{"formula": "manganese thiogallate (MnGa2S4)", "sg": "P-3m1", "xc": "r2SCAN+rVV10", "remark": "not the ground state", "formation energy [eV/atom]": -0.97}